Computed values

According to r2SCAN meta-GGA, PdFeCo6 (Cmmm) has a formation energy of 0.01 eV per atom.